First-principles data

r²SCAN gives BaLu2O4 (Pnma) an optical dielectric constant of 4.10, a frequency of the softest optical mode at the Brillouin-zone center of 51 cm⁻¹, an ω_max(Γ) with LO–TO splitting of 581 cm⁻¹, a wavenumber of the lowest infrared-active vibration of 123 cm⁻¹ and a static birefringence Δn(0) of 0.295.

anisotropic Eliashberg theory in PBEsol, with spin-orbit coupling predicts that WZnAl2 (I4/mmm) has a Tc within anisotropic Migdal-Eliashberg theory (SOC included) of 0.0 K.

Boltzmann equation in the hybrid HSE06, with Ge's mass set to 260 predicts that pyrochlore yttrium pyrogermanate (temperature: 300, grain: 20, mass of: Ge, mass: 260.0) has a ⟨κl⟩ (300 K, BTE, HSE06, one element assigned a different mass) of 6.97 W m⁻¹ K⁻¹, a largest eigenvalue of the κl tensor at 300 K (Peierls–Boltzmann equation, HSE06, mass of one species rescaled) of 6.97 W m⁻¹ K⁻¹, a smallest eigenvalue of κ_lat (HSE06, phonon BTE, T = 300 K, one element's mass altered) of 6.97 W m⁻¹ K⁻¹, a ratio of maximum to minimum directional lattice thermal conductivity at 300 K from the Boltzmann transport equation with HSE06 and a modified atomic mass for one element of 1.00, an average κL without isotope scattering at 300 K (HSE06 BTE, one element's mass modified) of 7.10 W m⁻¹ K⁻¹ and a HSE06-BTE average phonon linewidth normalized by frequency at 300 K with mass substitution on one element of 2.18 %.

r²SCAN predicts that the Pt2Se3 (0001) surface (R-3m) has a surface energy of 0.05 J m⁻².